Relaxed structures from a DFT study of the reaction Sr-O + NH3 → Sr-NH2 + H-O of one molecule with one Sr-O bond in amorphous SrTiO3

They can include metastable forms, forms that only their symmetry keeps from distorting, and reference structures, such as a clean host or a free molecule. Many lattices were held, and may come from another functional. Learned potentials proposed many of the starting structures, and made any amorphous part.

A cell of the film with the gas or its products, at a minimum along the reaction's path (3 H, 1 N, 63 O, 21 Sr and 21 Ti atoms), relaxed in r2SCAN+rVV10:
109
Lattice="11.5329 0.0916 -0.0986 0.0963 11.2279 0.1256 -0.1031 0.1355 11.4863" pbc="T T T"
O 0.621 5.089 0.141
Ti 9.413 8.496 0.105
O 8.164 9.997 0.231
O 10.246 3.47 0.313
Sr 7.681 3.337 0.43
Ti 3.649 8.87 0.441
Sr 5.581 0.081 0.485
Ti 4.276 3.185 0.477
O 3.783 6.972 0.816
O 5.467 4.587 0.889
O 9.893 6.862 0.957
O 0.2 11.038 1.076
O 8.607 1.183 1.159
Ti 10.288 5.063 1.289
O 1.624 9.037 1.562
O 4.306 1.86 1.697
O 1.099 2.512 1.737
O 4.18 9.802 1.876
O 6.262 7.029 2.045
Ti 8.492 10.779 2.016
Sr 2.369 0.36 2.138
Sr 1.643 6.661 2.134
O 9.749 9.27 2.074
O 8.812 4.743 2.245
O 3.17 4.431 2.264
Ti 4.936 5.886 2.277
Ti 0.133 9.509 2.584
Sr 10.444 1.898 2.689
O 11.535 4.827 2.679
O 6.842 10.815 2.7
Ti 1.817 3.662 3.124
Sr 8.493 7.187 3.094
O 9.054 0.142 3.62
O 0.254 8.05 3.643
O 7.228 2.262 3.719
O 3.946 6.773 3.707
O 5.647 4.859 3.759
Sr 5.304 9.174 3.801
O 0.498 10.822 3.778
Sr 4.83 2.583 4.003
O 2.377 2.302 4.191
Ti 7.356 0.645 4.359
O 10.371 3.28 4.645
O 1.579 4.916 4.595
Ti 11.131 4.828 4.69
O 7.803 9.206 4.809
O 5.527 0.324 4.864
O 9.727 6.02 4.874
Sr 7.994 4.218 4.977
Ti 5.1 6.099 5.109
O 6.817 6.767 5.147
O 3.434 9.623 5.174
Sr 10.184 9.743 5.268
Sr 1.87 7.433 5.511
Sr 1.852 0.194 5.615
O 7.675 1.052 6.176
O 4.426 7.467 6.242
Ti 7.224 8.3 6.218
O 11.219 7.822 6.395
O 4.803 4.945 6.51
Sr 2.399 3.804 6.588
O 11.384 5.025 6.595
O 4.776 2.299 6.691
Ti 5.472 0.665 6.771
Ti 10.194 6.436 6.802
O 11.42 11.01 6.855
Ti 3.813 9.304 6.953
O 6.053 9.481 7.049
O 8.682 8.08 7.232
O 8.452 5.319 7.319
O 2.085 9.121 7.313
O 1.462 1.786 7.476
O 10.001 2.117 7.567
O 3.987 11.107 7.559
O 2.496 5.967 7.768
Ti 4.245 6.258 7.905
Ti -0.054 0.985 8.018
Ti 8.346 1.24 8.007
H 6.004 7.959 8.034
O 6.363 7.086 8.312
O 6.414 0.828 8.392
Sr 11.485 8.973 8.488
Sr 6.074 3.501 8.649
O 10.194 6.551 8.726
Ti 8.265 6.5 8.799
N 3.972 8.088 8.796
O 9.157 11 8.78
Sr 10.025 4.035 9.019
H 3.04 8.399 9.086
Sr 7.073 9.809 9.35
Sr 2.865 1.246 9.407
O 4.576 5.288 9.409
O 8.22 2.398 9.471
H 4.575 8.542 9.491
O 0.616 11.117 9.639
O 0.237 2.483 10.031
O 7.753 5.228 9.971
Sr 2.334 6.104 10.28
O 8.236 7.89 10.258
O 1.904 8.576 10.638
Sr 9.883 0.842 10.736
O 5.166 2.433 10.738
O 10.737 9.306 10.841
O 2.574 3.48 11
Sr 5.948 6.781 10.961
O 5.082 9.266 10.971
Ti 1.064 10.163 11.253
O 2.751 10.97 11.389
Ti 0.711 3.401 11.512

A cell of the film after the reaction (3 H, 1 N, 63 O, 21 Sr and 21 Ti atoms), relaxed in r2SCAN+rVV10:
109
Lattice="11.5329 0.0916 -0.0986 0.0963 11.2279 0.1256 -0.1031 0.1355 11.4863" pbc="T T T"
O 0.6 5.056 0.072
Ti 9.389 8.499 0.135
O 8.154 10.023 0.207
O 10.222 3.455 0.32
Ti 3.646 8.851 0.371
Sr 5.568 0.05 0.482
Ti 4.235 3.146 0.484
Sr 7.686 3.328 0.472
O 3.801 6.942 0.736
O 5.458 4.551 0.79
O 9.834 6.83 0.906
O 0.143 11.032 1.102
O 8.611 1.168 1.213
Ti 10.266 5.05 1.284
O 1.557 9.03 1.587
O 4.309 1.836 1.717
O 1.083 2.487 1.716
O 4.159 9.756 1.834
O 6.302 6.984 1.952
O 9.714 9.22 2.03
Ti 8.474 10.745 2.015
Sr 1.685 6.651 2.101
Sr 2.364 0.312 2.165
O 3.18 4.39 2.185
Ti 4.958 5.871 2.187
O 8.823 4.724 2.288
Sr 10.501 1.759 2.738
O 0.037 4.757 2.719
Ti 0.086 9.449 2.677
O 6.817 10.768 2.7
Ti 1.831 3.636 3.073
Sr 8.479 7.236 3.162
O 5.66 4.817 3.644
O 3.997 6.774 3.624
O 0.242 7.933 3.606
O 7.221 2.22 3.754
Sr 5.225 9.148 3.793
O 0.518 10.792 3.802
O 9.118 11.23 3.771
Sr 4.813 2.586 4.048
O 2.364 2.285 4.165
Ti 7.294 0.577 4.325
O 1.63 4.92 4.522
O 10.489 3.276 4.615
Ti 11.195 4.85 4.6
O 9.775 6.006 4.823
O 5.473 0.32 4.852
Sr 8.053 4.22 4.856
O 7.554 9.044 4.913
Ti 5.14 6.048 5.002
O 6.886 6.553 5.173
O 3.354 9.576 5.185
Sr 1.724 7.474 5.543
Sr 1.813 0.195 5.645
Sr 9.688 9.965 5.825
O 7.788 0.796 6.132
O 4.694 7.541 6.158
O 4.712 4.921 6.378
O 10.998 7.956 6.392
Ti 6.905 8.189 6.366
O 11.495 5.155 6.514
Sr 2.385 3.829 6.561
O 4.769 2.265 6.696
Ti 10.177 6.402 6.727
Ti 5.411 0.59 6.771
Ti 3.831 9.284 6.943
O 11.484 11.034 6.958
O 5.934 9.627 7.076
O 8.563 5.357 7.258
H 6.917 5.98 7.447
O 8.394 8.216 7.428
O 2.121 9.019 7.376
O 1.463 1.834 7.519
O 9.984 2.129 7.54
O 3.886 11.113 7.54
O 2.532 6.05 7.675
Ti 4.297 6.241 7.821
Ti 8.354 1.233 7.971
O 6.456 6.661 8.011
Ti -0.038 1.039 8.095
O 6.414 0.847 8.338
Sr 0.07 8.857 8.626
Sr 6.021 3.4 8.683
O 10.243 6.594 8.725
O 9.169 10.99 8.72
N 4.105 8.037 8.75
Ti 8.401 6.613 8.912
Sr 9.967 4.033 9.031
H 3.185 8.323 9.107
O 4.524 5.232 9.317
Sr 7.062 9.804 9.265
Sr 2.87 1.222 9.43
H 4.732 8.546 9.38
O 8.2 2.365 9.47
O 0.599 11.12 9.698
O 0.168 2.458 10.003
O 7.877 5.244 9.991
Sr 2.325 6.067 10.216
O 8.119 7.898 10.278
O 1.912 8.565 10.638
Sr 9.83 0.805 10.742
O 5.087 2.36 10.72
O 10.697 9.282 10.835
Sr 5.914 6.728 10.869
O 5.071 9.28 10.916
O 2.539 3.428 10.982
Ti 1.025 10.163 11.315
O 2.715 10.955 11.415
Ti 0.673 3.373 11.486

A cell of the film with the gas or its products, at a minimum along the reaction's path (3 H, 1 N, 63 O, 21 Sr and 21 Ti atoms), relaxed in r2SCAN+rVV10:
109
Lattice="11.5329 0.0916 -0.0986 0.0963 11.2279 0.1256 -0.1031 0.1355 11.4863" pbc="T T T"
O 8.165 10.037 0.088
O 10.213 3.545 0.175
Ti 3.655 8.931 0.202
Sr 7.666 3.391 0.304
Sr 5.556 0.132 0.361
Ti 4.241 3.235 0.4
O 3.797 7.011 0.66
O 5.46 4.639 0.755
O 9.893 6.883 0.847
O 0.092 11.089 1.03
O 8.591 1.227 1.087
Ti 10.262 5.093 1.202
O 1.504 9.115 1.539
O 4.288 1.898 1.608
O 1.051 2.55 1.617
O 4.169 9.784 1.716
O 6.261 7.085 1.942
O 9.687 9.261 1.938
Ti 8.472 10.8 1.884
Sr 1.602 6.724 1.98
Sr 2.323 0.407 2.07
O 3.151 4.464 2.103
Ti 4.906 5.953 2.088
O 8.789 4.774 2.164
Ti 11.537 9.63 2.505
O 11.532 4.871 2.579
O 6.808 10.828 2.561
Sr 10.44 1.855 2.67
Ti 1.815 3.684 2.995
Sr 8.545 7.265 3.038
H 3.016 9.216 3.166
O 3.944 6.84 3.547
Sr 5.457 9.114 3.547
O 5.577 4.875 3.62
O 0.238 8.05 3.584
O 9.098 11.284 3.648
O 7.198 2.214 3.752
O 0.432 10.875 3.755
Sr 4.817 2.573 3.939
O 2.363 2.3 4.051
N 2.856 9.51 4.143
Ti 7.282 0.545 4.271
H 1.845 9.383 4.262
O 1.61 4.897 4.468
O 10.365 3.324 4.588
Ti 11.126 4.874 4.575
O 5.423 0.254 4.781
Sr 7.985 4.292 4.808
O 9.732 6.06 4.752
H 3.324 8.854 4.773
O 7.566 9.213 4.831
Ti 5.083 6.123 4.917
O 6.79 6.743 5.005
Sr 1.67 7.162 5.615
Sr 9.826 9.979 5.629
Sr 1.935 0.225 5.651
O 7.761 0.771 6.066
O 4.487 7.695 6.064
O 11.113 8.014 6.345
Ti 6.978 8.229 6.265
O 4.8 5.018 6.36
O 11.5 5.251 6.426
Sr 2.466 3.817 6.487
O 4.695 2.231 6.587
Ti 5.398 0.564 6.719
Ti 10.16 6.543 6.723
O 2.279 9.144 6.865
O 11.553 11.054 6.883
O 5.94 9.641 7.011
O 8.555 8.119 7.109
O 8.507 5.3 7.163
O 1.498 1.866 7.436
Ti 3.985 9.121 7.377
O 9.992 2.117 7.474
O 2.591 5.991 7.633
O 3.929 11.058 7.614
Ti 4.391 6.291 7.815
Ti 8.345 1.215 7.889
Ti -0.014 1.077 8.011
O 6.413 7.016 8.021
O 6.402 0.861 8.262
Sr 0.215 8.917 8.529
Sr 6.058 3.455 8.556
Ti 8.114 6.485 8.607
O 10.182 6.601 8.577
O 9.14 10.973 8.642
O 4.038 7.973 8.746
Sr 9.963 4.087 8.921
Sr 7.028 9.753 9.218
O 4.596 5.304 9.295
Sr 2.851 1.319 9.403
O 8.198 2.376 9.369
O 0.607 11.177 9.618
O 7.678 5.205 9.817
O 0.2 2.53 9.904
Sr 2.339 6.181 10.111
O 8.199 7.865 10.15
Sr 9.823 0.852 10.63
O 5.118 2.467 10.644
O 1.879 8.624 10.581
O 10.718 9.325 10.7
Sr 5.904 6.866 10.771
O 5.066 9.365 10.791
O 2.553 3.499 10.895
Ti 0.985 10.199 11.263
O 2.691 11.001 11.338
Ti 0.68 3.452 11.394
Ti 9.287 8.632 11.443
O 0.529 5.27 11.506

A cell of the film with the gas or its products, at a minimum along the reaction's path (3 H, 1 N, 63 O, 21 Sr and 21 Ti atoms), relaxed in r2SCAN+rVV10:
109
Lattice="11.5329 0.0916 -0.0986 0.0963 11.2279 0.1256 -0.1031 0.1355 11.4863" pbc="T T T"
O 8.074 10.005 0.15
Sr 7.628 3.396 0.348
O 10.175 3.516 0.254
Sr 5.517 0.077 0.373
Ti 4.2 3.192 0.451
O 3.757 6.981 0.504
O 5.42 4.617 0.737
O 9.854 6.907 0.877
O 0.126 11.163 1.05
O 8.502 1.214 1.115
Ti 10.217 5.111 1.228
H 5.12 8.626 1.576
O 1.446 9.101 1.55
O 4.451 9.357 1.617
O 4.263 1.864 1.675
O 1.015 2.55 1.682
O 6.18 7.14 1.847
Sr 1.609 6.731 1.948
Ti 8.382 10.8 1.945
O 9.661 9.298 1.991
O 3.133 4.459 2.094
Ti 4.878 5.944 2.065
Sr 2.27 0.397 2.189
O 8.747 4.808 2.19
O 11.513 4.916 2.561
Ti 11.513 9.586 2.59
O 6.727 10.857 2.647
Sr 10.379 1.877 2.69
Ti 1.791 3.707 3.019
Sr 8.434 7.301 3.061
H 2.74 9.217 3.392
O 3.901 6.847 3.512
O 5.579 4.922 3.557
O 0.199 7.982 3.594
O 9.039 11.324 3.659
O 7.185 2.303 3.818
O 0.223 10.884 3.816
Sr 5.319 9.297 3.889
Sr 4.791 2.617 4.019
O 2.332 2.344 4.106
N 2.964 9.909 4.114
Ti 7.31 0.64 4.342
O 1.59 4.955 4.444
O 10.362 3.389 4.573
Ti 11.105 4.95 4.552
O 9.705 6.123 4.77
O 5.471 0.354 4.914
Sr 7.983 4.353 4.864
Ti 5.033 6.144 4.891
O 7.603 9.162 4.88
O 6.754 6.733 5.035
H 2.916 9.386 4.991
Sr 1.702 7.277 5.53
Sr 1.789 0.197 5.645
Sr 9.844 10.013 5.601
O 7.97 0.795 6.059
O 4.425 7.63 6.107
O 4.744 4.964 6.264
Ti 6.995 8.201 6.31
O 11.495 5.265 6.41
O 11.117 8.038 6.361
Sr 2.369 3.794 6.467
O 4.572 2.219 6.735
Ti 10.191 6.558 6.742
Ti 5.284 0.561 6.814
O 2.26 9.139 6.94
O 5.885 9.6 6.994
O 11.491 11.065 6.985
O 8.529 5.329 7.184
O 8.541 8.171 7.216
O 1.481 1.852 7.51
O 10.021 2.183 7.519
Ti 3.953 9.062 7.451
O 2.549 5.944 7.579
O 3.896 10.999 7.746
Ti 4.332 6.213 7.761
Ti 8.403 1.248 7.901
O 6.404 6.977 8.031
Ti -0.024 1.097 8.105
O 6.442 0.856 8.218
Sr 6.028 3.395 8.605
Ti 8.118 6.494 8.622
O 10.205 6.62 8.601
Sr 0.124 8.938 8.576
O 9.197 11.026 8.713
O 3.971 7.849 8.779
Sr 9.948 4.117 8.984
O 4.545 5.213 9.239
Sr 7.093 9.762 9.177
O 8.189 2.389 9.393
Sr 2.848 1.274 9.46
O 0.658 11.185 9.708
O 7.685 5.209 9.842
O 0.139 2.506 9.956
Sr 2.276 6.096 10.043
O 8.2 7.873 10.173
O 1.836 8.612 10.501
O 5.02 9.393 10.569
Sr 9.783 0.879 10.7
O 5.069 2.407 10.687
Sr 5.861 6.807 10.684
O 10.694 9.377 10.787
O 2.51 3.438 10.948
Ti 0.928 10.217 11.347
Ti 0.632 3.425 11.443
Ti 3.491 8.986 11.386
O 0.474 5.24 11.475
Ti 9.243 8.643 11.492
O 2.777 10.882 11.468

A cell of the film with the gas or its products, at a minimum along the reaction's path (3 H, 1 N, 63 O, 21 Sr and 21 Ti atoms), relaxed in r2SCAN+rVV10:
109
Lattice="11.5329 0.0916 -0.0986 0.0963 11.2279 0.1256 -0.1031 0.1355 11.4863" pbc="T T T"
Ti 9.416 8.475 0.191
Ti 3.65 8.964 0.292
O 8.143 9.958 0.308
Sr 5.713 0.08 0.354
Ti 4.268 3.171 0.408
O 10.351 3.49 0.392
N 8.15 5.333 0.36
O 5.388 4.679 0.594
O 3.829 7.099 0.786
H 7.445 5.785 0.973
O 0.218 11.087 0.971
O 10.05 6.873 1.083
Sr 1.353 6.709 1.243
O 8.644 1.197 1.293
Ti 10.068 4.966 1.412
O 1.703 9.132 1.486
O 4.67 2.016 1.747
O 1.078 2.599 1.678
Sr 7.216 3.221 1.685
O 4.235 9.934 1.722
O 6.371 6.988 1.839
Sr 2.439 0.548 1.874
O 3.176 4.51 1.999
Ti 4.875 6.019 1.998
O 9.794 9.328 2.137
Ti 8.501 10.774 2.084
Ti 0.241 9.569 2.51
O 0.135 4.883 2.587
O 6.828 10.875 2.732
Sr 10.619 1.782 2.769
O 8.99 4.571 2.769
Ti 1.88 3.732 2.933
Sr 8.536 7.209 3.181
O 5.803 4.77 3.403
O 0.312 8.112 3.545
O 4.196 6.795 3.621
Sr 5.197 9.243 3.734
O 0.63 10.895 3.688
O 7.234 2.259 3.871
O 9.11 11.327 3.886
O 2.45 2.329 4.025
Sr 4.828 2.675 4.221
Ti 7.29 0.581 4.41
O 1.71 4.907 4.465
Ti 11.341 4.933 4.506
O 10.716 3.317 4.614
O 7.635 9.065 4.728
Ti 5.482 5.969 4.792
O 10.082 6.245 4.85
O 5.413 0.335 4.864
O 7.223 6.467 5.096
Sr 2.021 7.336 5.092
Sr 8.37 4.083 5.184
Sr 10.265 9.527 5.164
O 3.256 9.379 5.45
Sr 1.964 0.233 5.525
O 5.121 7.574 5.96
O 7.508 1.049 6.237
O 5.036 4.883 6.177
Ti 7.151 8.14 6.196
Sr 2.422 3.747 6.445
O 0.128 4.983 6.623
O 0.136 7.817 6.734
Ti 5.451 0.617 6.823
O 4.615 2.212 6.822
Ti 10.527 6.472 6.773
O 11.458 10.964 6.757
Ti 4.285 9.2 6.942
O 6.132 9.703 6.922
O 8.825 8.147 7.021
O 2.751 6.012 7.051
O 8.833 5.396 7.151
O 1.46 1.754 7.4
O 9.928 2.04 7.469
Ti 4.439 6.311 7.528
O 3.942 10.946 7.544
Ti 11.468 1.068 7.824
Ti 8.274 1.186 8.03
O 6.592 7.268 8.1
O 3.829 8.032 8.244
O 6.334 0.74 8.463
Ti 8.266 6.559 8.529
Sr 10.654 9.168 8.511
Sr 6.004 3.425 8.721
O 10.402 6.616 8.682
O 9.05 10.947 8.878
Sr 9.958 4.06 8.978
O 4.488 5.351 9.028
Sr 1.577 6.656 9.082
Sr 2.974 1.244 9.291
Sr 6.964 9.632 9.271
O 8.188 2.387 9.371
O 7.591 5.196 9.418
O 0.468 11.049 9.543
O 0.12 2.439 9.901
O 8.403 7.828 10.223
O 5.052 2.348 10.634
Sr 5.683 6.807 10.56
O 1.865 8.527 10.622
Sr 9.822 1.004 10.776
O 5.027 9.279 10.771
O 0.761 5.149 10.925
O 10.764 9.224 10.942
O 2.542 2.946 11.078
H 7.604 4.911 11.1
Ti 1.031 10.174 11.127
O 2.725 10.953 11.206
Ti 0.722 3.402 11.309
H 8.412 6.24 11.274

A cell of the film with the gas or its products, at a minimum along the reaction's path (3 H, 1 N, 63 O, 21 Sr and 21 Ti atoms), relaxed in r2SCAN+rVV10:
109
Lattice="11.5329 0.0916 -0.0986 0.0963 11.2279 0.1256 -0.1031 0.1355 11.4863" pbc="T T T"
H 7.714 6.57 0.042
Ti 9.449 8.399 0.098
O 10.313 3.583 0.169
O 8.238 9.993 0.16
H 6.976 8.102 0.268
Sr 5.749 0.107 0.404
Ti 4.383 3.168 0.439
Sr 7.681 3.383 0.381
Ti 3.713 8.953 0.402
N 7.52 7.343 0.692
O 5.44 4.741 0.766
O 10.256 6.769 0.839
O 0.285 11.009 0.935
O 3.912 7.081 0.962
O 8.697 1.157 1.166
Sr 1.426 6.655 1.224
Ti 10.268 4.993 1.336
H 6.918 7.04 1.502
O 1.738 9.056 1.541
O 1.061 2.574 1.615
O 4.528 1.87 1.663
O 4.256 9.939 1.808
Sr 2.407 0.494 1.852
O 3.161 4.44 2.033
O 9.811 9.247 2.008
Ti 8.56 10.72 1.964
O 8.776 4.773 2.247
Ti 4.738 5.898 2.215
Ti 0.23 9.517 2.494
Sr 10.565 1.737 2.708
O 0.107 4.777 2.678
O 6.911 10.719 2.67
O 6.065 7.04 2.791
Ti 1.853 3.652 2.969
Sr 8.645 7.187 3.2
O 5.755 4.627 3.583
O 0.172 8.084 3.58
O 7.319 2.107 3.736
O 0.627 10.845 3.66
O 3.866 6.434 3.822
Sr 5.24 9.186 3.803
O 9.197 11.222 3.777
O 2.46 2.216 3.962
Sr 4.91 2.474 3.989
Ti 7.392 0.492 4.346
O 10.463 3.19 4.578
O 1.632 4.693 4.568
O 5.506 0.222 4.838
Ti 11.288 4.709 4.752
Ti 5.497 5.959 4.784
O 7.716 9.042 4.835
O 10.003 6.018 4.893
Sr 8.165 4.083 4.971
Sr 1.916 7.247 5.071
O 7.277 6.425 5.174
Sr 10.271 9.51 5.193
Sr 2.018 0.151 5.474
O 3.231 9.261 5.52
O 5.156 7.554 5.983
O 7.594 0.994 6.208
Ti 7.198 8.034 6.226
O 5.146 4.899 6.275
Sr 2.641 3.658 6.467
O 11.509 4.882 6.644
O 4.719 2.166 6.708
O 11.547 10.852 6.729
Ti 5.526 0.556 6.774
Ti 10.376 6.41 6.836
O 0.076 7.64 6.767
O 2.73 5.985 6.995
O 8.892 7.922 7.012
Ti 4.305 9.127 6.985
O 6.161 9.624 6.977
O 1.538 1.677 7.346
O 8.595 5.176 7.395
O 10.029 1.915 7.529
Ti 4.418 6.235 7.489
O 4.003 10.91 7.53
Ti 0.033 0.858 7.889
Ti 8.312 1.159 8.01
O 6.59 7.125 8.225
O 3.881 7.952 8.311
O 6.373 0.762 8.439
Sr 6.132 3.488 8.529
Sr 10.592 9.064 8.54
Ti 8.223 6.433 8.747
O 10.418 6.441 8.706
O 9.053 10.889 8.805
Sr 10.131 3.961 8.942
O 4.384 5.154 8.938
Sr 1.521 6.607 9.018
Sr 2.979 1.143 9.269
Sr 6.956 9.618 9.29
O 8.25 2.384 9.394
O 0.58 10.93 9.504
O 0.297 2.326 9.899
O 8.671 8.014 9.932
O 7.635 5.326 10.05
Sr 5.318 6.659 10.481
Sr 9.925 0.851 10.691
O 5.418 2.54 10.743
O 1.978 8.399 10.691
O 0.923 5.091 10.908
O 5.128 9.191 10.909
O 10.878 9.181 10.933
O 2.712 2.918 11.009
Ti 1.085 10.043 11.114
O 2.804 10.856 11.206
Ti 0.887 3.338 11.264

A cell of the film after the reaction (3 H, 1 N, 63 O, 21 Sr and 21 Ti atoms), relaxed in r2SCAN+rVV10:
109
Lattice="11.5329 0.0916 -0.0986 0.0963 11.2279 0.1256 -0.1031 0.1355 11.4863" pbc="T T T"
N 8.555 4.919 0.063
Ti 9.408 8.439 0.175
Ti 3.644 8.919 0.319
O 8.104 9.919 0.305
Sr 5.663 0.096 0.402
Ti 4.3 3.219 0.413
O 10.513 3.221 0.566
O 5.412 4.702 0.717
O 3.81 7.093 0.872
O 0.2 11.09 1.012
O 10.005 6.85 1.068
O 8.566 1.204 1.216
Ti 10.112 4.907 1.289
Sr 1.342 6.719 1.395
O 1.681 9.155 1.504
O 4.568 1.978 1.714
O 1.291 2.54 1.653
Sr 7.273 3.386 1.695
O 4.231 9.908 1.741
Sr 2.45 0.448 2.007
O 6.325 7.066 1.953
Ti 8.486 10.788 2.031
O 3.248 4.518 2.092
Ti 4.876 6.043 2.111
O 9.775 9.322 2.12
Ti 0.191 9.556 2.531
O 0.207 4.791 2.582
Sr 10.637 1.838 2.72
O 9.089 4.62 2.743
O 6.824 10.894 2.732
Ti 1.922 3.731 2.965
Sr 8.551 7.188 3.142
O 0.313 8.052 3.491
O 5.849 4.819 3.561
O 9.038 0.144 3.68
O 4.168 6.792 3.724
Sr 5.221 9.217 3.716
O 0.565 10.857 3.742
O 7.269 2.27 3.894
O 2.44 2.342 4.11
Sr 4.839 2.661 4.127
Ti 7.325 0.571 4.371
Ti 11.335 4.945 4.453
O 1.723 4.954 4.47
O 10.721 3.328 4.655
O 7.636 9.233 4.779
O 5.442 0.375 4.865
Ti 5.489 6.044 4.919
O 10.066 6.229 4.853
O 7.213 6.615 5.134
Sr 8.367 4.181 5.167
Sr 1.993 7.387 5.168
Sr 10.206 9.62 5.197
O 3.207 9.505 5.394
Sr 1.848 0.321 5.567
O 5.092 7.721 5.974
O 7.61 0.953 6.245
Ti 7.124 8.284 6.225
Sr 2.423 3.83 6.445
O 5.141 5.055 6.41
O 0.187 5.049 6.609
O 4.687 2.328 6.713
O 0.06 7.916 6.661
Ti 5.45 0.695 6.783
Ti 10.561 6.488 6.777
O 11.329 11.14 6.825
Ti 4.235 9.342 6.885
O 6.096 9.83 6.968
O 2.776 6.084 7.126
O 8.769 8.242 7.077
O 8.871 5.454 7.168
O 1.426 1.852 7.451
O 3.916 11.112 7.497
Ti 4.437 6.518 7.65
O 9.807 2.162 7.782
Ti 11.44 1.198 7.933
Ti 8.211 1.165 8.013
O 6.527 7.396 8.102
O 3.701 8.241 8.187
O 6.329 0.892 8.467
Ti 8.215 6.649 8.487
Sr 10.677 9.209 8.505
Sr 5.817 3.659 8.574
O 10.445 6.677 8.68
O 8.968 10.958 8.875
Sr 9.939 4.24 9.21
O 4.42 5.618 9.194
Sr 2.92 1.275 9.329
O 7.431 5.289 9.276
Sr 1.663 6.575 9.259
Sr 6.894 9.651 9.307
O 8.042 2.439 9.61
O 0.473 11.104 9.571
O 0.166 2.48 9.907
H 7.231 2.246 10.123
O 8.361 7.824 10.211
O 5.219 2.461 10.669
O 1.875 8.544 10.656
Sr 9.883 1.032 10.793
H 8.038 4.443 10.848
Sr 5.901 6.773 10.786
O 5.012 9.246 10.803
O 2.626 3.212 10.918
O 10.749 9.242 10.939
O 0.527 5.156 11.096
H 8.337 5.997 11.187
Ti 1.038 10.185 11.176
O 2.714 10.994 11.251
Ti 0.757 3.387 11.368
